When T2-MgAl2C2 (P-3m1) is calculated with r2SCAN meta-GGA, the density is 2.98 g/cm³, the energy above competing phases is -35 meV/atom and the cohesive energy is 5.01 eV/atom.
When Rb2TlAsO3 (P213) is calculated with r2SCAN meta-GGA, the bulk modulus is 25 GPa.